1. MnAl2O4 (manganese aluminum oxide) [Imma]: r²SCAN+U 11 component of the elastic stiffness tensor in Voigt notation 333 GPa, 12 component of the elastic stiffness tensor in Voigt notation 94.0 GPa, 13 component of the elastic stiffness tensor in Voigt notation 153 GPa, 22 component of the elastic stiffness tensor in Voigt notation 370 GPa, 23 component of the elastic stiffness tensor in Voigt notation 158 GPa, 33 component of the elastic stiffness tensor in Voigt notation 350 GPa
2. C12H12BF2N3O [P-1]: r²SCAN+rVV10 average volume per atom 9.0 Å³/atom
3. Tl2PbPo2 [R-3m]: r²SCAN+rVV10 shortest Tl–Po bond length 3.26 angstrom, shortest Pb–Po bond length 3.32 angstrom
4. NbRu3 [I4/mmm]: r²SCAN σ_abs/V for a small spherical nanoparticle in water at λ = 400–700 nm 8.4 μm²/μm³, σ_abs/V for a small spherical nanoparticle in water at λ = 700–1350 nm 2.6 μm²/μm³
5. Pd5Cu4Au4 [I4/m]: r²SCAN L* (CIELAB colour) 82, colour parameter a* 1, b* 5, C* 5
6. YAg2Ga [P63/mmc]: r²SCAN average partial charge on yttrium by Bader partitioning 1.74 e, average partial charge on silver by Bader partitioning -0.80 e, average partial charge on gallium by Bader partitioning -0.14 e
7. RbAuBr3 [C2/m]: r²SCAN+rVV10 shifted to the HSE06 gap refractive index along the b axis at 589 nm 1.30, n (λ = 589 nm, E at 6° to c) 1.87, refractive index at 589 nm nearly normal to the bc plane 2.25
8. PtCu6Au3 [P21/m]: r²SCAN heat of formation -0.07 eV atom⁻¹
9. Ti6GeTe2 [P-62m]: r²SCAN ε″ (interband, 0.5 eV) 63, ε″ (interband, 0.75 eV) 39, ε″ (interband, 1 eV) 37, ε″ (interband, 1.25 eV) 38, ε″ (interband, 1.5 eV) 35, ε″ (interband, 2 eV) 22
10. CuPd2PtO6 [Cmmm]: r²SCAN+U average partial charge on copper by Bader partitioning 1.22 e, average partial charge on palladium by Bader partitioning 1.45 e, average partial charge on platinum by Bader partitioning 1.14 e, average partial charge on oxygen by Bader partitioning -0.88 e
11. Pd8Cu3 [C2/m]: r²SCAN Pd 4d PDOS at E_F (states/eV/Pd atom) 1.30, Cu 3d PDOS at E_F (states/eV/Cu atom) 0.31
12. KAg3Cl4 [I-42m]: r²SCAN+rVV10 heat of formation -1.03 eV atom⁻¹
13. CsS2IO8 [C2/m]: r²SCAN+SOC SOC-induced valence-band spin splitting 0.00 meV, VB spin-splitting coefficient α 0.00 eV Å, conduction-electron spin splitting 0.00 meV, spin-splitting strength α in the conduction band 0.00 eV Å
14. Ca2MnO4 (dicalcium manganate) [Cmce]: r²SCAN+U B_0 155 GPa
15. C14H16N2OPd [P-1]: r²SCAN+rVV10 number of 2p electrons per carbon atom in filled states 2.7, occupied C 2p band center relative to the valence band maximum -5.12 eV, number of 2p electrons per oxygen atom in filled states 4.7, occupied O 2p band center relative to the valence band maximum -3.14 eV
16. Mg4AgAl [I422]: r²SCAN R(450 nm) 80 %, R(550 nm) 81 %, R(633 nm) 82 %, R(650 nm) 82 %
17. La2Rh4Sn3Ge [P-4m2]: r²SCAN ε″ (interband, 0.5 eV) 67, ε″ (interband, 0.75 eV) 54, ε″ (interband, 1 eV) 38, ε″ (interband, 1.25 eV) 21, ε″ (interband, 1.5 eV) 17, ε″ (interband, 2 eV) 13
18. La6AgGa2 [Immm]: r²SCAN NN Ga–Ga separation 2.56 angstrom, shortest La–Ga bond length 3.09 angstrom, shortest La–Ag bond length 3.25 angstrom
19. Y4Ir [I4/m]: r²SCAN Y 4d PDOS at E_F (states/eV/Y atom) 0.80, Ir 5d PDOS at E_F (states/eV/Ir atom) 0.37
20. TaMo3Fe8 [P3m1]: r²SCAN magnetic polarization J 1.54 T, spin polarization at E_F 2 %
21. PbCuPdF6 [C2]: r²SCAN+U heat of formation -1.89 eV atom⁻¹
22. Ca2NiAl4Si2 [I4/mmm]: r²SCAN electronic density of states at the Fermi level N(E_F) 0.32 per eV per atom
23. TiPt2Al2 [Pmmn]: r²SCAN mean interband ε″ (800–2500 nm) 29
24. Ag2BiGeTe4 [I-42m]: r²SCAN+rVV10 plasma frequency 2.50 eV, rms electron group velocity at E_F 5.23 ×10⁵ m/s, bulk resistivity × electron mean free path 42.4 ×10⁻¹⁶ Ω m², ω_p,min 0.77 eV, largest principal plasma frequency 3.02 eV, resistivity × MFP along the best axis 29.3 ×10⁻¹⁶ Ω m²